Crystal & Space group & Functional & Lead of parallel spins over the best other order [meV per magnetic atom] \\
\hline
SnMnTe2 & #166 & r2SCAN+rVV10 & -21 \\
Fe2Co3Ga & P-3m1 & r²SCAN & 116 \\